| formula | space group | system | theory | result |
|---|---|---|---|---|
| YAlSi | Cmcm, orthorhombic | crystal structure from r2SCAN, cell edges a, c, b in order of increasing length | DFT-r2SCAN | G/A (ballistic) across (111) 0.435 ×10¹⁵ S/m² |
| CaCu4In | F-43m, cubic | relaxed using the r2SCAN functional | LAK | G/A (ballistic) across (001) 0.591 ×10¹⁵ S/m²; G/A (ballistic) across (110) 0.645 ×10¹⁵ S/m²; G/A (ballistic) across (111) 0.638 ×10¹⁵ S/m² |
| KAu3Sn3 | Pmmn, orthorhombic | crystal structure from r²SCAN, cell edges a, b, c in order of increasing length | DFT-HSE06 | G/A (ballistic) across (001) 0.395 ×10¹⁵ S/m²; G/A (ballistic) across (100) 0.415 ×10¹⁵ S/m²; G/A (ballistic) across (010) 0.329 ×10¹⁵ S/m²; G/A (ballistic) across (110) 0.395 ×10¹⁵ S/m²; G/A (ballistic) across (101) 0.404 ×10¹⁵ S/m²; G/A (ballistic) across (011) 0.344 ×10¹⁵ S/m² |
| cesium graphite | P6/mmm, hexagonal | relaxed using the r2SCAN functional | LAK | G/A (ballistic) across (0001) 0.0730 ×10¹⁵ S/m²; G/A (ballistic) across (10-10) 0.403 ×10¹⁵ S/m²; G/A (ballistic) across (11-20) 0.419 ×10¹⁵ S/m²; G/A (ballistic) across (10-11) 0.334 ×10¹⁵ S/m² |